When an N atom (bonded to 3 H, and to Si of the surface; donating an H bond to N) of intact adsorbed NH3 on amorphous Si3N4 with areal densities of 4.3 × 10¹⁴ NH2/cm² and 4.3 × 10¹⁴ NH/cm² (areal coverage of 0.86 per square nanometer) is calculated with HSE06 ΔSCF on r²SCAN+rVV10 geometries (remark: not checked against measurements; one small patch, and a learned potential made the glass; the surface is metastable, as it has a lower form), the XPS chemical shift of N 1s vs. N bonded to 3 H in NH3(g) is -0.85 eV.
When an N atom (in C5H16NSi2; bonded to H and 2 Si, and to Ru of the surface) of reacted SiMe3(NHSiMe3) (split into C5H16NSi2 (on Ru) and CH3 (on Ru)) on bare (110) face of RuAl (areal coverage of 1.00 per square nanometer) is calculated with RPBE ΔSCF on r²SCAN+rVV10 geometries (remark: not checked against measurements; other products may be lower), the core-level N 1s binding-energy shift (relative to N bonded to H and 2 Si in gaseous SiMe3(NHSiMe3), after adding the adsorbate-free surface's work function) is -0.45 eV.
When an N atom (in C11H24N3Zr, which has no bond to the surface; bonded to 2 C and Zr; one of 2 alike) of reacted ZrCp(NMe2)3 (turned into C11H24N3Zr (with H from the slab, with no bond to the surface)) on Ru(0001) with 1 ML of H in fcc sites (areal coverage of 0.99 per square nanometer) is calculated with r²SCAN ΔSCF on r²SCAN+rVV10 geometries (remark: not checked against measurements; other products may be lower; the hole is probably overscreened in this small cell; a charge-transfer final state, so the main line may lie higher), the N 1s BE shift (adsorbate-free surface WF added, ref. N bonded to 2 C and Zr in ZrCp(NMe2)3 gas) is 1.68 eV and the final-state (screening) part of the N 1s shift (relative to N bonded to 2 C and Zr in gaseous ZrCp(NMe2)3, after adding the adsorbate-free surface's work function) is -1.23 eV.
When an N atom (in C4H12HfN2; bonded to 2 C and Hf) of the adsorbed product of the step O-H* + O-Hf(NMe2)3* → (O)2Hf(NMe2)2* + HNMe2 (earlier: Hf(NMe2)4 binds at O-H and loses NMe2 as HNMe2) on hydroxylated m-HfO2(-111) slab with 2.3 singly coordinated and 2.3 bridge-bonded OH groups per nm² of surface (areal coverage of 0.76 per square nanometer) is calculated with r²SCAN ΔSCF on r²SCAN+rVV10 geometries (remark: not checked against measurements; the product may have lower forms), the N 1s binding energy shift relative to N bonded to 2 C and one Hf in gas-phase TDMAH is -0.34 eV, the initial-state N 1s binding energy shift (vs. N bound to 2 C and Hf in gaseous TDMAH) is 0.56 eV and the final-state contribution to the N 1s binding energy shift relative to N bonded to 2 C and Hf in gas-phase Hf(NMe2)4 is -0.90 eV.
We ran HSE06 ΔSCF on r²SCAN+rVV10 geometries on an N atom (in C3H10HfNO2; bonded to 2 C and Hf) of the adsorbed product of the step O-Hf(NEtMe)2(OH)* + H2O → O-Hf(NEtMe)(OH)2* + HNEtMe (earlier: Hf(NEtMe)4 binds at O-H and loses NEtMe as HNEtMe, then H2O replaces the grafted group's NEtMe with OH, releasing HNEtMe) on (101) surface of α-cristobalite SiO2 with a single-silanol density of 4.9 nm⁻² (areal coverage of 0.61 per square nanometer) (remark: not checked against measurements; the product may have lower forms) and found that its change in N 1s binding energy from its value for N bonded to 2 C and one Hf in tetrakis(ethylmethylamido)hafnium(IV) vapour is 0.64 eV.
When an N atom (bonded to 3 Si at 1.72 to 1.77 Å; 3.2 Å into the amorphous Si2N2O from the interface) in a stack of Si2N2O on (001)-oriented Si is calculated with PBEsol ΔSCF on HSE06 geometries (remark: atoms' shifts narrowly missed their lab check; one small model of the interface), the E_B − ⟨E_B⟩ for N 1s (average taken inside the amorphous Si2N2O) is -0.02 eV, the N 1s BE shift due to initial-state effects, relative to the average BE inside the a-Si2N2O layer is 0.12 eV and the final-state screening component of the N 1s XPS shift from the mean line in the bulk-like region of the amorphous Si2N2O is -0.14 eV.
When an N atom (bonded to 6 Ti at 2.02 to 2.16 Å; 3.4 Å from the defect's centre; 2.1 Å into the electrode from the electrode's outer plane) at interstitial H (3.1 Å into the electrode from the electrode's outer plane) in a stack of (010)-oriented monoclinic HfO2 between two (001)-oriented TiN electrodes is calculated with PBEsol ΔSCF on r²SCAN geometries (remark: atoms' shifts narrowly missed their lab check; one small model of the interface; the stack has a lower, rebuilt form), the N 1s binding energy shift with respect to the same atom without the defect is -0.04 eV, the ΔE_B^initial(N 1s) vs. the same atom without the defect is -0.04 eV and the ΔE_B^final(N 1s), screening term only, vs. the same atom without the defect is 0.00 eV.
When an N atom (bonded to 3 Ga at 1.84 Å; 0.0 Å from the defect's centre; 1.0 Å into the GaN from the interface at the N face (000-1) of GaN) at an N dangling bond (backed by three Ga) (charge -1; 1.0 Å into the GaN from the interface at the N face (000-1) of GaN) in a stack of SiO2 on the polar planes of GaN is calculated with r²SCAN ΔSCF on HSE06 geometries (remark: atoms' shifts narrowly missed their lab check; one small model of the interface), the N 1s CLS vs. the mean BE in the defect-free GaN interior is -1.91 eV.
When an N atom (bonded to C and N, and to Al of the surface) of intact adsorbed 1,2,4-triazole on am-Al2O3 with a surface OH concentration of 7.2 per nm² (areal coverage of 0.90 per square nanometer) is calculated with HSE06 ΔSCF on r²SCAN+rVV10 geometries (remark: not checked against measurements; one small patch, and a learned potential made the glass; the surface is metastable, as it has a lower form), the core-level N 1s binding-energy shift (relative to N bonded to C and N in gaseous triazole) is 0.27 eV.
When an N atom (bonded to 2 C and Al, and to Al of the surface; one of 2 alike) of intact adsorbed Al(NMe2)3 on bare (110) face of NiAl (areal coverage of 1.08 per square nanometer) is calculated with RPBE ΔSCF on r²SCAN+rVV10 geometries (remark: not checked against measurements), the core-level N 1s binding-energy shift (relative to N bonded to 2 C and Al in gaseous Al(NMe2)3, after adding the adsorbate-free surface's work function) is -0.23 eV.
We ran HSE06 ΔSCF on an N atom (bonded to 1 Si at 1.90 Å and 3 Ga at 1.97 to 2.12 Å; 5.1 Å from the defect's centre; 0.6 Å into the Al0.25Ga0.75N from the interface at the N face (000-1) of Al0.25Ga0.75N) at an N vacancy (charge +1; 1.4 Å into the amorphous Si3N4 from the interface at the N face (000-1) of Al0.25Ga0.75N) in a stack of Si3N4 on the polar planes of Al0.25Ga0.75N (remark: atoms' shifts narrowly missed their lab check; one small model of the interface; atoms move off their sites) and found that its N 1s CLS vs. the mean BE in the defect-free Al0.25Ga0.75N interior is 0.98 eV.
When an interstitial H atom adjacent to a vacancy on the B sublattice in cubic boron nitride (charge -2, atom: N with 1 H at 1.05 Å and 3 B at 1.54 Å, 1.1 Å from the defect) is calculated with HSE06 ΔSCF on r²SCAN geometries (remark: such values missed their lab check), the binding-energy shift of the N 1s photoemission peak from its position in the defect-free material is -1.32 eV.